Crystal  Space group  Theory  Result
Fe2AsSe3  Pm  HSE  calculated band gap Eg 0.3 eV
SrCaBi  P4/nmm  r2SCAN+rVV10  volume dependence of the magnetic moment, ∂ln m/∂ln V -0.11; incompressibility K 31.7 GPa
HfCoAl  P-62m  r²SCAN  net spin moment 0.1 μ_B/atom
AuSn2As  R-3m  HSE  calculated Eg^SOC 0.00 eV